DFT results

Crystal, Space group, Case, Theory, Result
ZrNb5Au2, P-4m2, -, revTPSS, computed bandgap energy 0.00 eV
Fe4TiSi3, P4/mmm, "Ge_Si defect (site 3 of 3), site fraction 1/12", HSE06, computed maximum gap around the Fermi energy 1.068 eV; computed energy of the lowest unoccupied state relative to the highest occupied state 1.068 eV